DFT results

Q: What does r2SCAN meta-GGA give for the (001) surface of ErRhP (space group Pnma)?
A: The vacuum work function is 3.94 eV.

Task: estimate the DFT (PBEsol) result for the (211) Ti2AuBe2 surface (space group P4/mbm, tetragonal).
Answer: vacuum work function 4.24 eV

Task: estimate the r2SCAN meta-GGA result for the (10-11) Ir3Si2 surface (space group P-3m1, trigonal).
Answer: vacuum work function 5.09 eV

Task: estimate the r2SCAN meta-GGA result for the (110) L12 Ni3In surface.
Answer: vacuum work function 4.32 eV

Q: What does r2SCAN+rVV10 give for the (221) A15 Ta3Au surface?
A: The vacuum work function is 4.13 eV.

Task: estimate the r2SCAN+rVV10 result for the (0001) Sc2S surface (space group R-3m, rhombohedral).
Answer: vacuum work function 4.11 eV

Task: estimate the r2SCAN meta-GGA result for the (11-20) Hf2NiAl3 surface (space group R-3m, rhombohedral) (no spin).
Answer: vacuum work function 4.35 eV

Q: What does r2SCAN meta-GGA give for the (301) Co4Ni5 surface (space group I4/mmm, tetragonal)?
A: The vacuum work function is 4.98 eV.